First-principles data

PBEsol on HSE06 geometries run on monoclinic hafnium oxide, substitutional Ta impurity at the Hf site neighboring a substitutional La impurity at the Hf site, charge -1, spin 1/2, about C1 symmetry, nucleus: O with 1 Hf at 2.01 Å, 1 Ta at 2.02 Å and 1 La at 2.40 Å, 2.02 Å from the atom with the most spin finished: isotropic hyperfine interaction with the oxygen-17 nucleus = 4.97 MHz, A_dip(¹⁷O) (A∥ = A_iso + 2A_dip) = -2.90 MHz, ¹⁷O quadrupolar coupling constant CQ = -1.85 MHz, net spin within the atom's Voronoi cell = 0.038 electrons
DFT-HSE06 run on cubic yttrium oxide, substitutional Ca impurity at the Y site neighboring a substitutional Al impurity at the Y site, charge 0, spin 1/2, on the Y site with 6 O at a mean 2.28 Å and the Y site with 6 O at a mean 2.28 Å, about C1 symmetry, nucleus: O with 1 Al at 1.88 Å and 3 Y at 2.40 to 2.59 Å, 2.72 Å from the atom with the most spin (remark: a lower, rearranged state exists) finished: isotropic hyperfine interaction with the oxygen-17 nucleus = -13.4 MHz, A_dip(¹⁷O) (A∥ = A_iso + 2A_dip) = -16.4 MHz, ¹⁷O quadrupolar coupling constant CQ = -2.47 MHz, asymmetry parameter of the electric-field-gradient (EFG) tensor = 0.58, net spin within the atom's Voronoi cell = 0.096 electrons, s contribution to the site's PAW-sphere spin magnetisation = 0.002 electrons
DFT-HSE06 run on monoclinic ZrO2 (P21/c), Ga on Zr's site next to N on O's site, charge -1, spin 1/2, on the O site with 3 Zr at a mean 2.09 Å, about C1 symmetry, nucleus: O with 3 Zr at 2.04 to 2.17 Å, 2.96 Å from the atom with the most spin (remark: this charge is never the stable one) finished: isotropic hyperfine interaction with the oxygen-17 nucleus = -5.22 MHz, A_dip(¹⁷O) (A∥ = A_iso + 2A_dip) = -3.61 MHz, ¹⁷O quadrupolar coupling constant CQ = -0.62 MHz, asymmetry parameter of the electric-field-gradient (EFG) tensor = 0.48, net spin within the atom's Voronoi cell = 0.022 electrons, s contribution to the site's PAW-sphere spin magnetisation = 0.001 electrons
r²SCAN on HSE06 geometries run on IGZO (InGaZnO4) (#10), substitutional W impurity at the Ga site, Ga and Zn ordered in rows, charge +2, spin 1/2, about Cs symmetry, nucleus: O with 1 W at 1.93 Å and 3 In at 2.29 to 2.32 Å, 1.93 Å from the atom with the most spin (remark: sensitive to the k-mesh; in a test radical the isotropic part was over 25% off the all-electron value) finished: isotropic hyperfine interaction with the oxygen-17 nucleus = -8.42 MHz, A_dip(¹⁷O) (A∥ = A_iso + 2A_dip) = -8.57 MHz
DD-PBE0 on HSE06 geometries run on hafnium silicate (HfSiO4) (#141), substitutional Ge impurity at the Hf site, charge +1, spin 1/2, about C1 symmetry, nucleus: O with 1 Si at 1.57 Å and 1 Hf at 2.08 Å, 2.56 Å from the atom with the most spin finished: isotropic hyperfine interaction with the oxygen-17 nucleus = -10.4 MHz, A_dip(¹⁷O) (A∥ = A_iso + 2A_dip) = -12.5 MHz, net spin within the atom's Voronoi cell = 0.071 electrons
r²SCAN on HSE06 geometries run on alpha-Al2O3 (R-3c), La on Al's site next to La on Al's site, charge -1, spin 1/2, about C1 symmetry, nucleus: O with 4 Al at 1.87 to 2.04 Å, 3.04 Å from the atom with the most spin (remark: in a test radical the isotropic part was over 25% off the all-electron value) finished: isotropic hyperfine interaction with the oxygen-17 nucleus = -19.5 MHz, A_dip(¹⁷O) (A∥ = A_iso + 2A_dip) = -0.87 MHz
r²SCAN on HSE06 geometries run on monoclinic gallium oxide, interstitial Li atom neighboring a substitutional Ca impurity at the Ga site, charge +1, spin 1/2, on the Ga site with 6 O at a mean 2.00 Å, about C1 symmetry, nucleus: O with 3 Ga at 1.84 to 1.97 Å, 2.78 Å from the atom with the most spin (remark: in a test radical the isotropic part was over 25% off the all-electron value) finished: isotropic hyperfine interaction with the oxygen-17 nucleus = -20.2 MHz, A_dip(¹⁷O) (A∥ = A_iso + 2A_dip) = -17.7 MHz
r²SCAN on HSE06 geometries run on HZO (HfZrO4) (#7), substitutional Ga impurity at the Hf site neighboring a substitutional Ga impurity at the Hf site, polar orthorhombic phase, Hf and Zr in alternate (001) planes, charge -1, spin 1/2, about C1 symmetry, nucleus: O with 1 Hf at 2.04 Å, 1 Ga at 2.16 Å, 1 Zr at 2.16 Å and 1 O at 2.27 Å, 2.27 Å from the atom with the most spin (remark: this charge is never the stable one; in a test radical the isotropic part was over 25% off the all-electron value) finished: isotropic hyperfine interaction with the oxygen-17 nucleus = -74.8 MHz, A_dip(¹⁷O) (A∥ = A_iso + 2A_dip) = -45.3 MHz
DFT-HSE06 run on MgO (Fm-3m), Sc on Mg's site next to a vacancy of Mg, charge +2, spin 3/2, about C2v symmetry, nucleus: O with 6 Mg at 2.08 to 2.14 Å, 2.93 Å from the atom with the most spin, mean of 4 alike finished: isotropic hyperfine interaction with the oxygen-17 nucleus = -0.77 MHz, A_dip(¹⁷O) (A∥ = A_iso + 2A_dip) = -1.94 MHz, ¹⁷O quadrupolar coupling constant CQ = -0.77 MHz, asymmetry parameter of the electric-field-gradient (EFG) tensor = 0.49, net spin within the atom's Voronoi cell = 0.032 electrons, s contribution to the site's PAW-sphere spin magnetisation = 0.001 electrons
PBEsol on HSE06 geometries run on α-quartz silica, substitutional S impurity at the O site neighboring a substitutional F impurity at the O site, charge 0, spin 1/2, about C1 symmetry, nucleus: O with 2 Si at 1.61 to 1.62 Å, 1.62 Å from the atom with the most spin (remark: this charge is never the stable one) finished: isotropic hyperfine interaction with the oxygen-17 nucleus = -66.2 MHz, A_dip(¹⁷O) (A∥ = A_iso + 2A_dip) = -10.4 MHz, ¹⁷O quadrupolar coupling constant CQ = -5.07 MHz, net spin within the atom's Voronoi cell = 0.071 electrons
DD-PBE0 on HSE06 geometries run on argutite (germanium dioxide), substitutional Os impurity at the Ge site, charge 0, spin 1, about D2h symmetry, nucleus: O with 3 Ge at 1.88 to 1.91 Å, 3.93 Å from the atom with the most spin, mean of 8 alike finished: isotropic hyperfine interaction with the oxygen-17 nucleus = -1.27 MHz, A_dip(¹⁷O) (A∥ = A_iso + 2A_dip) = -0.37 MHz, ¹⁷O quadrupolar coupling constant CQ = 7.99 MHz, net spin within the atom's Voronoi cell = 0.003 electrons